Calculated properties

HgFrF4 [C2/c, no. 15] by r2SCAN shifted to the HSE06 gap => n at 589 nm along the indicatrix axis 3° from the crystallographic c axis 1.84, refractive index n_b at 589 nm 1.84, index of refraction at 589 nm approximately perpendicular to the bc-plane 2.54
Co4Zr3Hf3 [Amm2, no. 38] by r2SCAN => D(E_F) 0.90 per eV per atom
Ce2FrBr8 [P-1, no. 2] by r2SCAN+U => VBM offset between the two spin channels 0.54 eV, fully spin-polarised energy range at the bottom of the conduction band 1.63 eV
aktashite (Hg3Cu6As4S12) by HSE06 => theoretical band gap E_g 1.25 eV